Simulation summary

With DFT (PBE), we obtain for AsGaIn$_{2}$Sb$_{2}$ (space group P3m1) a bulk elastic modulus of 43 GPa.

Calculations on Al$_{5}$As$_{2}$P$_{3}$ (space group R3m) with DFT (PBEsol) yield an elastic stiffness constant C$_{13}$ of 43.08 GPa, an elastic stiffness constant C$_{33}$ of 155.9 GPa, an elastic stiffness constant C$_{44}$ of 37.90 GPa, a ν$_{VRH}$ of 0.273, an empirical-model Hv of 6.518 GPa and a polycrystalline longitudinal sound velocity of 6.872 km/s.

With non-SCC DFTB (tight binding), we obtain for the (100) surface of Si2C (space group Imm2) (4.8 Å film) a surface formation energy of 1.72 J/m2.

Calculations on a 2D sheet of Hf$_{2}$Se$_{8}$SnZr with r2SCAN meta-GGA yield an E$_{f}$ of -1.23 eV per atom.

With DFT (PBEsol), we obtain for the (110) facet of CoFe$_{2}$Ni (space group P4/mmm) (8.1 Å thick) a largest on-site spin moment of 2.896 μ_B.

With DFT (PBE), we obtain for a slab model of the (0001) surface of Ru (thickness t ≈ 13 Å) a density of states N(E) averaged over approximately E$_{F}$ ± 0.2 eV of 0.970 states/eV per atom.

With DFT (PBE), we obtain for the (10-10) surface of IrTe2 (space group P-3m1) (10.2 Å film) a mean nearest-neighbour (NN) spacing of 2.603 Å, a slab thickness d between the centres of the outermost atoms of 8.647 Å and a minimum distance between any two atoms of 2.563 Å.

Calculations on the (010) facet of GeMoO$_{4}$ (space group Cmmm) (13.4 Å thick) with DFT (PBE) (remark: not the ground state) yield a surface formation energy of 0.74 J/m2.

With HSEsol, we obtain for a neutral V-on-Ti antisite (site 1 of 2) in Ti3VO8 (space group C2/m) (36-atom cell) a net spin magnetization integrated over the cell of 4 μ_B and a largest on-site spin moment of 0.804 μ_B.

With MS2, we obtain for AlInGa6N8 (space group Cm) (remark: doubtful: it includes the strain energy of another functional's geometry) an E$_{f}$ of -0.48 eV per atom.

Calculations on a 2D sheet of Hf$_{3}$Se$_{5}$Te (space group R3) (1L nanosheet) with PBE+D3(BJ) yield an ionization energy of 5.20 eV.

Calculations on the (111) facet of Fe$_{3}$Ge (space group Pm$\bar{3}$m) (8.4 Å thick) with DFT-LDA yield an electron work function of 4.55 eV.

With DFT (PBEsol), we obtain for neutral Si on the Ge site ($\mathrm{Si_{Ge}}$) (site 3 of 3) in Ge$_{3}$O$_{8}$Si (space group P2) (24-atom supercell, referenced to the pure elements) a formation energy E$_{f}$ of -2.97 eV.

With PET-OMat-S (machine-learned potential), we obtain for the (11$\bar{2}$0) facet of CdHgSSe (space group R3m) (4.2 Å thick) a surface formation energy of 0.16 J/m2.

With DFT (PBE), we obtain for the (001) surface of BaNi2As2 (space group C2/m) (7.9 Å film) a mean nearest-neighbour (NN) spacing of 2.515 Å, a slab thickness d between the centres of the outermost atoms of 6.770 Å and a minimum distance between any two atoms of 2.308 Å.

Calculations on the (100) facet of FeSeTe (space group Pmn2$_{1}$) (3.7 Å thick) with DFT (PBE) (remark: doubtful: it includes the strain energy of another functional's geometry) yield a surface formation energy of 0.71 J/m2.

Calculations on substitutional As on the Te site ($\mathrm{As_{Te}}$) in alpha-GeTe (+1.6% biaxial strain in the (0001) plane, 1/16 doping) with DFT (PBEsol) yield a length of lattice vector a of 4.230 Å, a unit-cell edge length c of 10.14 Å, a mean distance between the dopant and its 6 nearest neighbours of 2.808 Å and a relative change in volume per atom of -1.929 %.

Calculations on the (110) facet of BiGeTe$_{2}$ (space group P2/m) (12.3 Å thick) with DFT (PBEsol) yield a mean nearest-neighbour (NN) spacing of 2.867 Å, a slab thickness d between the centres of the outermost atoms of 9.636 Å and a minimum distance between any two atoms of 2.734 Å.

With DFT (PBE), we obtain for a 2D sheet of SSeZr an ionization energy of 5.97 eV.

With PW91, we obtain for substitutional As on the Te site ($\mathrm{As_{Te}}$) (next to 3 Cd and 1 Zn) in CdTe$_{2}$Zn (space group P3m1) (25% As-doped) a calculated widest band gap in the vicinity of the Fermi level of 0.324 eV and a calculated highest occupied to lowest unoccupied eigenvalue gap of 0.000 eV.

With DFT-LDA, we obtain for the (11$\bar{2}$0) facet of AsBrZn$_{2}$ (space group R3m) (6.1 Å thick) an EA of 4.20 eV.

Calculations on the (010) facet of BeS$_{2}$SeZn$_{2}$ (space group Imm2) (16.7 Å thick) with DFT (PBEsol) yield an ionization energy of 5.83 eV.

Calculations on ZrTi (space group P-3m1) with DFT (PBEsol) yield a V/N of 19.6 Å^3/atom.

In experiments on bulk Pd4Se (P-421c), the band gap is 0 eV (a metal, no gap). With DFT (PBE), we obtain for the (001) facet of Pd$_{4}$Se (space group P$\bar{4}$2$_{1}$c) (5.6 Å thick) a calculated energy band gap of 0.00 eV.

Experiment gives BaCl2 (Pnma) a static permittivity of 11.4 (293 K, anhydrous). Calculations on cubic BaCl2 (space group Fm-3m) with DFT (PBEsol) yield a static relative permittivity of 7.6.

With DFT (PBE), we obtain for the (11$\bar{2}$0) facet of Al$_{2}$NP (space group P3m1) (3.5 Å thick) (remark: doubtful: it includes the strain energy of another functional's geometry) a surface formation energy of 0.37 J/m2.

Calculations on the (010) facet of NiPtRu$_{2}$ (space group Cm) (4.0 Å thick) with DFT-LDA (remark: doubtful: it includes the strain energy of another functional's geometry) yield a surface formation energy of 3.06 J/m2.

With DFT (PBEsol), we obtain for the (100) facet of GeTiY (space group P4/nmm) (8.0 Å thick) a mean nearest-neighbour (NN) spacing of 2.726 Å, a slab thickness d between the centres of the outermost atoms of 6.028 Å and a minimum distance between any two atoms of 2.612 Å.

With DFT (PBEsol), we obtain for a 2D sheet of HfSSe a length of lattice vector a of 3.553 Å and a thickness d from the bottommost to the topmost atom of 3.236 Å.

Calculations on the (110) facet of α-O$_{4}$SiTh (12.6 Å thick) with DFT-LDA (remark: doubtful: it includes the strain energy of another functional's geometry) yield a surface formation energy of 1.36 J/m2.

Calculations on In$_{2}$Zn (space group I4/mcm) with DFT (PBE) yield a density of states N(E) averaged over approximately E$_{F}$ ± 0.4 eV of 0.392 states/eV per atom.

With DFT (PBE), we obtain for the (111) facet of Ga$_{3}$Li (space group Pm$\bar{3}$m) (9.3 Å thick) (remark: doubtful) a density of states N(E) averaged over approximately E$_{F}$ ± 0.2 eV of 0.382 states/eV per atom.